We ran RPBE on the fcc palladium(111) surface (9.0 Å film) (remark: doubtful: it includes the strain energy of another functional's geometry) and found that its surface energy is 1.08 J/m2. In the lab, Pd (fcc, Fm-3m) shows a mean surface energy of 2.1 J/m². When the (11-20) surface of HfZrN2 (space group P-6m2) (4.7 Å film) is calculated with DFT (PBE) (remark: doubtful: it includes the strain energy of another functional's geometry), the surface energy is 2.52 J/m2.